According to GGA-PBEsol, thallium lead iodide [Cmcm] (sheared by +4.5% between the [001] and [100] axes) has a conduction-band effective mass of 0.35 mₑ.

According to LDA, Sc3Y2Al3N8 [Cm] has a conduction-band effective mass of 0.44 mₑ.

At the LAK level, BaSr2Hf3O9 [P-3m1] shows a conduction-band effective mass of 0.49 mₑ.

According to GGA-PBE, Pb2SSe [R-3m] (remark: doubtful) has a conduction-band effective mass of 0.14 mₑ.

At the GGA-PBEsol level, ScGa2In3N6 [C2/m] (uniaxially strained by +2% along [001]) shows a conduction-band effective mass of 0.13 mₑ.

According to WC, scandium aluminate [I4/mcm] (at a pressure of 8 GPa) has a conduction-band effective mass of 1.12 mₑ.

At the GGA-PBE level, Ge2SiN4 [P21/m] (under uniaxial strain of +3% in the [001] direction, other dimensions fixed) shows a conduction-band effective mass of 0.31 mₑ.

According to GGA-PBEsol, KScSn2O6 [P4/mmm] has a conduction-band effective mass of 0.24 mₑ.